First-principles data

According to ωB97M-V/SMD//B3LYP-D4 with no outer waters, the aqueous conversion of [Cd(C3H2O4)2(H2O)3]²⁻ (octahedral, singlet, ligand bound by 3 carboxyl O) to [Cd(C3H2O4)2(H2O)]²⁻ (square pyramidal, singlet, ligand bound by 4 carboxyl O) (balanced by liquid water; ligand, in any protonation state: malonate) (remark: not checked against measurements) has a standard-state Gibbs free energy change (25 °C) of 1.2 kJ mol⁻¹.
At the rev-vdW-DF2 with HSE06 band edges level, Ca on the Al site (Ca_Al) in ordered In0.25Al0.75As (space group P-43m, No. 215) (atomically ordered alloy, each species in equilibrium with its pure elemental phase) (remark: not converged with the cell's size; not checked against measurements) shows an E_form (EF at midgap) of 0.28 eV and a lowest-formation-energy charge state at midgap of -1 e.
At the HSE06 on r2SCAN geometries level, an O atom (bonded to 1 In and 3 Zn; 3.59 Å from the defect) at an O vacancy (charge +2; the missing O was bonded to 4 Zn; nearest metals Zn at 1.9 Å, Zn at 2.2 Å, Zn at 2.5 Å, Zn at 2.5 Å and Zn at 3.3 Å) in amorphous indium zinc oxide with an atomic In:Zn ratio of 1:5 (remark: such values missed their lab check; a learned potential made the glass) shows a ¹⁷O quadrupole coupling C_Q (eQV_zz/h) of -2.31 MHz.
At the RPBE//r2SCAN+rVV10 level, the reaction O-BMe2* + O3 → O-BMe(OOOMe)* (oxidant's insertion; following O-H* + BMe3 → O-BMe2* + CH4; the grafted B is bonded to one O of the surface) on α-cristobalite SiO2(101) with 4.9 single Si-OH groups per nm² (surface supercell of 1.63 nm²) (remark: not checked against measurements) shows a ΔE_ads before reaction (negative if bound) of 0.18 eV and an energy of the product at the best site found, relative to the separated reactants of -2.51 eV.
According to r2SCAN+rVV10, the reaction SiH2Cl2(g) + H* → SiH2Cl* + HCl(g) (exchange with a surface group; the molecule's Cl atom bonds to the surface group's H atom, and the rest of the molecule stays on the surface) at a surface N atom on H-covered GaN(000-1) (H on three top atoms in four, 1.05 nm² cell) (remark: the saddle covers only part of the step) has a difference in zero-point energy between the transition state and the adsorbed state of -0.02 eV and a ΔE_ZPE of the TS with respect to the separated reactants of 0.03 eV.
At the PBEsol ΔSCF on r2SCAN+rVV10 geometries level, a surface Hf atom (bonded to 6 O; 0.8 Å below the adsorbate-free surface's top heavy atom) beside intact adsorbed C2H4 on clean m-HfO2(001) (adsorbate coverage of 0.95 per nm²) (remark: its lab check passed, but had no case like this; the surface is metastable, as it has a lower form; a bond of the surface opens; less sure for a transition metal in a compound) shows a hafnium 4f7/2 core-electron binding energy shift (ΔCEBE) from the same level in the substrate of 0.06 eV.
At the HISS level, substitutional O (O_C) in C (space group Fd-3m, No. 227) (net spin moment: 1 μB for charge +1, 0 μB for charge 0) (remark: the spin is unsure; may be a broken-symmetry spin state; such values missed their lab check) shows a reorganisation energy λ for q = +1, starting at the q = 0 equilibrium geometry of 1.01 eV, a Huang–Rhys factor on the q = +1 potential energy surface, starting from the q = 0 structure of 12, an effective phonon frequency ħΩ for charge state +1 in the +1/0 configuration coordinate diagram of 86 meV, a reorganisation energy λ for q = 0, starting at the q = +1 equilibrium geometry of 1.26 eV, a Huang–Rhys factor on the q = 0 potential energy surface, starting from the q = +1 structure of 16 and an effective phonon frequency ħΩ for charge state 0 in the +1/0 configuration coordinate diagram of 81 meV.
According to PBEsol, 5-atom Mn cluster on the Ti(0001) surface (most stable cluster geometry obtained, surface reaction not included) (remark: the same calculation in r2SCAN+rVV10 missed its lab check; a larger cell may hold a lower, longer shape; rests on an intact structure that is metastable against reacting with the surface; the program warned about an electronic state; the slab's magnetism may be an artefact) has a reaction energy for dissociation into adsorbed fragments of 3 and 2 atoms of 0.56 eV.
According to r2SCAN, C on the Al site (C_Al) in ordered AlSb0.125As0.875 (space group F-43m, No. 216) (ordered alloy, 16e site, 3 As + 1 Sb neighbours at a mean 2.49 Å) has an unpaired-electron count n_unp at a net charge of +1 of 0.0, an unpaired-electron count n_unp at a net charge of 0 of 1, an unpaired-electron count n_unp at a net charge of -1 of 0.0 and a local magnetic moment on the C atom in charge state 0, within its PAW sphere of 0.13 μB.
At the optB88-vdW//rev-vdW-DF2 level, the reaction Ru(CO)4* → Ru(CO)3* + CO* on Ru/Si-terminated CsCl-type RuSi(110) precovered with 3.1 N(CH3)2 per nm² (A = 0.97 nm²) (remark: the same calculation in rev-vdW-DF2 missed its lab check on clean surfaces' barriers; the surface itself rearranges) shows a transition-state energy relative to the adsorbed reactant of 0.86 eV and a transition-state energy relative to the gas-phase reactant of -2.63 eV.
At the RPBE on rescaled rev-vdW-DF2 geometries level, Nb_Co in CoSi(100) (Co/Si-terminated, site depth 3.0 Å) (remark: the same calculation in rev-vdW-DF2 missed its lab check on pure metals; the clean slab may be magnetic) shows an incorporation energy of Nb in place of Co with respect to crystalline Nb and ferromagnetic crystalline Co of 1.87 eV.
At the r2SCAN on r2SCAN+rVV10 geometries level, a surface N atom (bonded to 5 Ti, and to Ti of the adsorbate; 0.1 Å above the adsorbate-free surface's top heavy atom) beside the adsorbed product of the step TiCl4 → TiCl3* + Cl* on clean TiN(100) (adsorbate coverage of 0.86 per nm²) (remark: not fully relaxed in its magnetic state; the product may have lower forms) shows a net Bader charge of the nitrogen atom in the ground state of -1.84 e and a final-state Bader charge of N, including the core-hole charge of -1.54 e.
According to LAK on r2SCAN geometries, an O atom (bonded to 3 Ga; 3.74 Å from the defect) at interstitial H (charge +1; as a hydroxyl; nearest metals Ga at 2.3 Å, Ga at 2.4 Å, Ga at 2.6 Å, Zn at 2.6 Å and Zn at 3.0 Å) in amorphous gallium zinc oxide with an atomic Ga:Zn ratio of 2:1 (remark: such values missed their lab check; a learned potential made the glass) has a ¹⁷O quadrupole coupling C_Q (eQV_zz/h) of 5.65 MHz.
According to LAK on r2SCAN geometries, heavily As-doped GaN (P6₃mc) at a doping level of 6.1×10²⁰ cm⁻³ (1.39% of N replaced) (periodically repeated neutral dopants, lattice constants fixed at the undoped r2SCAN values, no SOC) (remark: not checked against measurements) has a calculated mean energy of the in-gap dopant band (VBM = 0) of 0.12 eV, a calculated lower edge of the in-gap impurity band relative to the VBM of 0.03 eV, a calculated top of the impurity band in the band gap, measured from the valence band maximum of 0.23 eV, an occupancy of the in-gap impurity band of 100 %, an As site-projected character of the impurity band (IB) within the bandgap of 20 % and a contribution of the atoms neighboring As to the in-gap impurity band of 14 %.
According to PBEsol on HSE06 geometries, Bi on Si's site in diamond cubic Si (space group Fd-3m) (charge 0, spin 1/2, about Td symmetry, nucleus: Si with 4 Si at 2.36 Å, 5.91 Å from the atom with the most spin, mean of 24 alike) (remark: the cell is far too small for this state) has a Voronoi spin population of the atom of 0.004 electrons.
At the r2SCAN on r2SCAN+rVV10 geometries level, the reaction Si-H + H2 → Si-H + H2 of one molecule with one Si-H bond in a-SiCN:H with 21 at.% H (modeled as Si46N32C26H28) (one 1.46 Å Si–H bond chosen for a low-energy product, attacked Si bonded to 1 H + 2 N + 1 C, leaving H bonded to 1 Si) (remark: the same calculation in r2SCAN+rVV10 missed its lab check on reaction energies; the glass is a bond-switching model; this glass's gap and easiest reactions may be those of defects; an exchange, so it measures only a rearrangement of the glass) shows a final-state energy relative to the free reactant molecule and pristine glass (by-product in the gas phase, negative if exoergic) of 0.00 eV.
According to B3LYP-D4/C-PCM, the intermediate in the aqueous cleavage of the Si-B bond of SiH2(OH)-BH3⁻ (a cluster model of boron-doped silicon) by water (helped by NH3) (3 further explicit waters, etchant at 1 mol/L, direct path with no adduct; at this point: with the bond whole) has a Si–B_LG distance (LG: leaving group) of 2.404 angstrom.
According to HSE06 on r2SCAN geometries, an O atom (neighbours Zn at 1.89 Å (which has 3 O), Zn at 2.06 Å (4 O), Zn at 2.06 Å (4 O), In at 2.25 Å (5 O); 1.57 Å from the defect) at an O vacancy (charge +2; the missing O was bonded to 1 In and 3 Zn; nearest metals Zn at 2.1 Å, Zn at 2.1 Å, In at 2.5 Å, Zn at 2.8 Å and In at 3.3 Å) in amorphous In-Zn oxide (In:Zn = 1:3) (remark: such values missed their lab check; a learned potential made the glass) has a ¹⁷O quadrupole coupling C_Q (eQV_zz/h) of -1.34 MHz and a quadrupole asymmetry parameter η of 0.65.
According to HSE06-D3(BJ)//r2SCAN+rVV10, the etch step (*N)2(*NH)SiCl + HF(g) + H2O(g) → (*N)2(*NH)SiF + HCl(g) + H2O(g) (HF replacing Cl, with H2O as the proton's relay) on β-phase Si3N4 (0001) surface functionalized with chlorine at 6.0 atoms/nm² and NH at 6.0 groups/nm² (in-plane cell area of 1.50 nm²) (remark: one edge is a state of the slab's back) has a slab LUMO energy vs. vacuum after reaction, with any gas-phase product removed of -2.09 eV.
According to PBEsol ΔSCF on r2SCAN geometries, a vacancy–H defect pair (V_As–H_i) in zinc-blende AlAs (space group F-43m, No. 216) (charge 0, atom: Al with 1 H at 1.84 Å and 3 As at 2.43 to 2.53 Å, 1.8 Å from the defect) (remark: such values missed their lab check, which had only other elements; one k-point can split like atoms by about 0.3 eV) has an Al 2p core-level shift relative to the perfect crystal of 0.45 eV.
According to rev-vdW-DF2, an ordered monolayer of the carboxylic acid C8H8O2 (R-COOH → RCOO* + ½ H2, R = benzyl) on unmodified copper (100) (2-molecule cell, 4.51 molecules/nm²) has an average number of bonds to the surface of 2.5 per molecule and an average distance from the adsorbate's O to the surface Cu atoms it is bonded to of 2.02 angstrom.
According to HSE06, H interstitial in amorphous In-W-O (In:W = 14:1) (model 4 (156 atoms/cell), Fermi level at EC, reservoir ½H2) (remark: a learned potential made the glass; not checked against measurements; the trap may ionise in a larger cell; includes a lasting rearrangement of the glass) has a ΔEf of OH adjacent to two trapped electrons at its lowest-energy site (q = -1) of -0.10 eV.
At the optB86b-vdW level, a parallel bilayer of H-WTe2 on SnS2 sliding from AbC AbA to AbC BcB stacking (sites lettered from the bottom, anions in capitals, strained to a common lattice) (remark: not checked against measurements) shows a unit cell length a of 3.591 angstrom.
According to r2SCAN on HSE06 geometries, a Ta–Y defect pair (Ta_Hf–Y_Zr) in ordered Hf0.5Zr0.5O2 (space group Pc, No. 7) (polar orthorhombic phase, Hf and Zr in alternate (001) planes, charge -1, spin 1/2, about C1 symmetry, nucleus: O with 1 Hf at 2.09 Å, 2 Zr at 2.17 to 2.21 Å and 1 Ta at 2.27 Å, 2.27 Å from the atom with the most spin) has a ¹⁷O quadrupolar coupling constant CQ of -0.77 MHz and a Voronoi spin population of the atom of 0.036 electrons.
According to HSE06 on r2SCAN geometries, an O atom (bonded to 3 In; 3.17 Å from the defect) at an O vacancy (charge 0; the missing O was bonded to 3 In; nearest metals In at 1.6 Å, In at 1.7 Å, In at 2.0 Å and In at 3.8 Å) in amorphous In-Zn oxide (In:Zn = 5:1) (remark: such values missed their lab check; a learned potential made the glass) has a ¹⁷O quadrupole coupling C_Q (eQV_zz/h) of 3.83 MHz.
At the RPBE on r2SCAN+rVV10 geometries level, a short-circuited Ru(0001)/Hf0.5Zr0.5O2(111)/Ru(0001) capacitor with a polar Pca2_1 film (6 cation planes thick, ordered alloy, hcp Ru strained to fit the film, abrupt single-domain model, polarization counted from cubic fluorite, with Mg in place of all the outermost cations and 1 O removed for each outermost cation at its top interface, at the top electrode) (remark: the same calculation in r2SCAN+rVV10 missed its lab check; includes any change in the interface's bonding) shows an n-type SBH difference between polarization states (away from minus toward the electrode) of 0.55 eV.
At the HSE06 on r2SCAN geometries level, a Ga atom (bonded to 5 O; to 4 O without the defect; 3.46 Å from the defect) at interstitial H (charge +1; as a hydroxyl; nearest metals Ga at 2.3 Å, Ga at 2.7 Å, In at 2.7 Å, Ga at 2.8 Å and Ga at 2.9 Å) in amorphous indium gallium oxide with an atomic In:Ga ratio of 1:2 (remark: such values missed their lab check; a learned potential made the glass; includes a lasting rearrangement of the glass) shows a ⁷¹Ga C_Q of -12.1 MHz.
According to rev-vdW-DF2//r2SCAN+rVV10, the reaction Mn* + Cl* + CH3COOH(g) → Mn(CH3COO)* + HCl(g) at a top Mn atom (originally bonded to 5 Cl) on (10-14) surface of MnCl2 (cell area 1.58 nm²) (remark: not checked against measurements) has a ligand-uptake reaction energy of 0.10 eV.
According to LAK on r2SCAN geometries, Si3Ge (P-4m2) with O on 2.08% of the Si sites (7.5×10²⁰ cm⁻³) (ordered alloy, periodic array of neutral dopants, site beside 2 Si and 2 Ge, at the undoped r2SCAN lattice, site symmetry mm2, no spin-orbit coupling) (remark: not checked against measurements) has an energy of the lowest VBM-derived level in the doped crystal relative to the undoped VBM of -0.174 eV, a Bloch spectral weight of the lowest level of the split VBM of 74 %, a doping-induced shift of the second-lowest sublevel of the split valence band edge of 0.671 eV and a Bloch spectral weight of the second level of the split VBM in order of increasing energy of 17 %.
According to HSE06-D3(BJ)//r2SCAN+rVV10, the etch step (*Ge)2(*GeH)GeI + HI(g) → (*Ge)2GeI2 + *GeH2 (HI breaking the Ge-Ge dimer bond) on Ge(100)-(2×1), with one H on each dimer atom (1.28 nm² cell) (remark: not checked against measurements) has an energy of adsorption before reaction (negative = favourable) of -0.32 eV and an E(product) − E(separated reactants) of -0.42 eV.
According to r2SCAN + transition-state theory with a kT/h prefactor, a normal Si–N bond at the polar-face nitrided SiO2/4H-SiC interfaces (0.3 Å into the amorphous SiO2 from interface 1, the Si face, (0001), of 4H-SiC against nitrided SiO2, total charge 0, reaction: Si-N + HF → Si-F + H-N) (remark: one path at one site in one model; an end point may not be fully relaxed; more than one step, with one saddle converged; not checked against measurements) has a log10 of the ZPE-corrected reverse rate constant in s⁻¹ at 125 °C of 2.4 and a log10 of the ZPE-corrected reverse rate constant in s⁻¹ at 400 °C of 6.9.
At the PBEsol on HSE06 geometries level, vanadium on the Si site adjacent to the C vacancy in 4H-SiC (4H polytype, charge +1, spin 1, on the hexagonal site of C and the hexagonal site of Si, about C3v symmetry, nucleus: V with 3 C at 2.01 to 2.02 Å, part of the defect and with the most spin) shows a Voronoi spin population of the atom of 1.488 electrons.